crystal; symmetry; case; experiment; method; result
Ga1 In1 O3; #12; -; band gap = 3.3 eV (β-Ga2O3 type, approximate); HSE06@PBE; calculated Eg^dir 3.029 eV
Pt2Pd2GeSi3; Pm; -0.8% biaxial strain in the (001) plane; -; PET-MAD-S 1.6 (machine-learned potential); V/N 15.1 Å^3/atom